DFT results

When zinc-blende BeS is calculated with r2SCAN+D4, the theoretical band-gap energy is 3.58 eV. When it is measured, the band gap is 5.5 eV.